First-principles data

Crystal	Symmetry	System	Method	Remark	Result
θ-Al2O3	C2/m	vacancy of Al, charge -2, spin 1/2, on the Al site with 4 O at a mean 1.77 Å, about Cs symmetry, nucleus: O with 2 Al at 1.89 to 1.90 Å, with the most spin	r2SCAN on HSE06 geometries	in a test radical the isotropic part was over 25% off the all-electron value	¹⁷O A$_{iso}$ -102 MHz; ¹⁷O anisotropic HFCC A$_{aniso}$ (A∥ = A$_{iso}$ + 2A_aniso) -129 MHz
monoclinic HfO2	P21/c	interstitial Fe, charge 0, spin 1, about C1 symmetry, nucleus: O with 4 Hf at 2.16 to 2.32 Å and 1 Fe at 2.41 Å, 2.41 Å from the atom with the most spin	DD-PBE0 on HSE06 geometries	-	¹⁷O A$_{iso}$ -15.4 MHz; ¹⁷O anisotropic HFCC A$_{aniso}$ (A∥ = A$_{iso}$ + 2A_aniso) -3.28 MHz; Voronoi atomic spin population ρ 0.029 electrons
beta-Ga$_{2}$O$_{3}$	-	point defect $\mathrm{Na_{Ga}}$, charge -1, spin 1/2, on the Ga site with 6 O at a mean 2.00 Å, about C1 symmetry, nucleus: O with 3 Ga at 1.84 to 1.97 Å, 2.8 Å from the atom with the most spin	r2SCAN on HSE06 geometries	in a test radical the isotropic part was over 25% off the all-electron value	¹⁷O A$_{iso}$ -18.6 MHz; ¹⁷O anisotropic HFCC A$_{aniso}$ (A∥ = A$_{iso}$ + 2A_aniso) -14.2 MHz
alpha-quartz SiO$_{2}$	P3$_{2}$21	$\mathrm{O_{i}}$-$\mathrm{Sn_{Si}}$, charge +2, spin 1, about C1 symmetry, nucleus: O with 2 Si at 1.61 to 1.62 Å, 2.59 Å from the atom with the most spin	PBEsol on HSE06 geometries	-	¹⁷O A$_{iso}$ -0.88 MHz; ¹⁷O anisotropic HFCC A$_{aniso}$ (A∥ = A$_{iso}$ + 2A_aniso) -2.08 MHz; eQV_zz/h at the ¹⁷O nucleus -5.09 MHz; Voronoi atomic spin population ρ 0.022 electrons
bixbyite In2O3	Ia-3	Sc on In's site, charge +1, spin 1/2, on the In site with 6 O at a mean 2.19 Å, about C1 symmetry, nucleus: O with 4 In at 2.12 to 2.30 Å, 2.74 Å from the atom with the most spin	PBEsol on HSE06 geometries	-	¹⁷O A$_{iso}$ -5.20 MHz; ¹⁷O anisotropic HFCC A$_{aniso}$ (A∥ = A$_{iso}$ + 2A_aniso) -19.2 MHz; eQV_zz/h at the ¹⁷O nucleus -1.24 MHz; Voronoi atomic spin population ρ 0.121 electrons
hexagonal La2O3	P-3m1	vacancy of La, charge 0, spin 1/2, about C1 symmetry, nucleus: O with 1 O at 1.33 Å and 2 La at 2.63 to 2.84 Å, part of the defect and with the most spin	PBEsol on HSE06 geometries	a lower, rearranged state exists; the state is in doubt	¹⁷O A$_{iso}$ -17.2 MHz; ¹⁷O anisotropic HFCC A$_{aniso}$ (A∥ = A$_{iso}$ + 2A_aniso) -80.4 MHz; eQV_zz/h at the ¹⁷O nucleus 15.1 MHz; Voronoi atomic spin population ρ 0.484 electrons
B4 ZnO	-	$\mathrm{V_{Zn}}$-$\mathrm{V_{O}}$, charge +1, spin 1/2, about C1 symmetry, nucleus: O with 3 Zn at 1.88 to 1.90 Å, 3.48 Å from the atom with the most spin	HSE06	-	¹⁷O A$_{iso}$ -3.14 MHz; ¹⁷O anisotropic HFCC A$_{aniso}$ (A∥ = A$_{iso}$ + 2A_aniso) -3.28 MHz; eQV_zz/h at the ¹⁷O nucleus 3.48 MHz; nuclear quadrupole coupling asymmetry η 0.11; Voronoi atomic spin population ρ 0.018 electrons; s-orbital spin population in the atom's PAW sphere 0.001 electrons
Si2N2O	Cmc21	B on Si's site next to interstitial H, charge -1, spin 1/2, about C1 symmetry, nucleus: O with 2 Si at 1.62 Å, 2.49 Å from the atom with the most spin	HSE06	this charge is never the stable one	¹⁷O A$_{iso}$ -13.6 MHz; ¹⁷O anisotropic HFCC A$_{aniso}$ (A∥ = A$_{iso}$ + 2A_aniso) -3.11 MHz; eQV_zz/h at the ¹⁷O nucleus -5.42 MHz; nuclear quadrupole coupling asymmetry η 0.05; Voronoi atomic spin population ρ 0.018 electrons; s-orbital spin population in the atom's PAW sphere 0.002 electrons